{"compound": "ordered W₀.₁₂₅Mo₀.₈₇₅N", "space_group": "P6̄m2", "system": "Bi-for-Mo substitution (site 4 of 4), 14.3% Bi", "method": "DFT-PBE", "mean distance between the dopant and its 6 nearest neighbours [Å]": 2.793, "ΔV_atom/V_atom [%]": 8.997}
{"compound": "TiTaSi₄", "space_group": "P2₁/m", "system": "Bi-for-Si substitution (site 2 of 4), 12.5% Bi", "method": "DFT-PBEsol", "mean distance between the dopant and its 6 nearest neighbours [Å]": 2.881, "ΔV_atom/V_atom [%]": 11.80}
{"compound": "AlVO₄", "space_group": "I4̄m2", "system": "Pb-for-Al substitution, 1 in 5", "method": "DFT-PBE", "remark": "doubtful", "mean distance between the dopant and its 6 nearest neighbours [Å]": 2.267}
{"compound": "Fe₄C", "space_group": "Pm3̄m", "system": "O-for-C substitution, 25% O", "method": "DFT (LDA)", "remark": "doubtful", "mean distance between the dopant and its 6 nearest neighbours [Å]": 1.839, "ΔV_atom/V_atom [%]": 0.897}
{"compound": "HfTaC₂", "space_group": "R3̄m", "system": "Cl-for-C substitution, 25% Cl", "method": "DFT (LDA)", "remark": "doubtful", "mean distance between the dopant and its 6 nearest neighbours [Å]": 2.896}
{"compound": "Mg₅Zn₂O₇", "space_group": "R3̄m", "system": "Al-for-Mg substitution (site 3 of 3), 20% Al", "method": "DFT-PBEsol", "mean distance between the dopant and its 6 nearest neighbours [Å]": 2.003, "ΔV_atom/V_atom [%]": 10.41}
{"compound": "Bi₂RuScO₆", "space_group": "R3", "system": "Si-for-Bi substitution (site 1 of 2), 1 in 6", "method": "DFT-PBEsol", "mean distance between the dopant and its 6 nearest neighbours [Å]": 1.856, "ΔV_atom/V_atom [%]": -3.006}
{"compound": "1T-NiTe2", "space_group": "P-3m1", "system": "Mn substituting for Ni, 1 in 9", "method": "DFT-PBEsol", "remark": "doubtful", "mean distance between the dopant and its 6 nearest neighbours [Å]": 2.613}
{"compound": "Mg₆CdZnO₈", "space_group": "P2/m", "system": "F-for-O substitution (site 3 of 4), 12.5% F", "method": "DFT-r2SCAN", "remark": "doubtful: the result may have an error that comes from the set-up or the analysis", "mean distance between the dopant and its 6 nearest neighbours [Å]": 2.306}
{"compound": "ordered W₀.₅Mo₀.₅N", "space_group": "P6₃/mmc", "system": "Sb-for-W substitution, 25% Sb", "method": "DFT-PBEsol", "mean distance between the dopant and its 6 nearest neighbours [Å]": 2.662, "ΔV_atom/V_atom [%]": 7.601}
{"compound": "SrGa₂H₂", "space_group": "P3̄m1", "system": "Ta-for-Sr substitution, 1 in 8", "method": "DFT-PBE", "mean distance between the dopant and its 6 nearest neighbours [Å]": 2.067, "ΔV_atom/V_atom [%]": -1.568}
{"compound": "cubic perovskite CsCdF3", "space_group": "Pm-3m", "system": "In substituting for Cd, 1 in 7", "method": "DFT-PBEsol", "remark": "doubtful", "mean distance between the dopant and its 6 nearest neighbours [Å]": 2.128}